Computed values

crystal  space group  system  method  remark  calculated lowest direct bandgap [eV]
orthorhombic Ba4AgGaO6  #63  under 20 GPa  optB88-vdW  -  2.179
triclinic CsGaBr6  #1  -  SCAN  -  2.631
monoclinic HfWO5  #6  (001) biaxial strain, ε = +2%  HSE06@PBE  -  3.344
monoclinic MgCd3Zn2Se6  #8  -  HSE06  doubtful: the differences between the cells may be largely numerical noise or rounding  1.963